Calculated properties

| compound | case | method | remark | off-normal exit angle of the reflected Ar projectile [deg] | angle through which the reflected Ar projectile is deflected from its original direction [deg] |
|---|---|---|---|---|---|
| α-quartz SiO2(0001) with 9.7 geminal silanols per nm², after 6.3 exchanges per nm² of OH for F | one impact of a neutral 25 eV Ar atom, incident along the normal, aimed at a point 0.1 Å from the highest Si atom, on a line that passes 1.10 Å from F 0.1 Å above the top and 1.50 Å from O 0.4 Å below the top, slab at 0 K | r2SCAN molecular dynamics | not checked against measurements; one trajectory, not a mean | 29 | 151 |